DFT results

We ran r2SCAN+rVV10 on the reaction Ru(dmbd)(CO)3 → Ru(dmbd)(CO)2* + CO (Ru(dmbd)(CO)3 = tricarbonyl(2,3-dimethylbutadiene)ruthenium) on (0001) face of beta-Si₃N₄ with a mixed termination of 6.0 Cl and 6.0 NH per square nanometre (A = 1.50 nm² per cell) and found that its bond distance of the new Ru-Cl bond in the final state is 2.70 Å.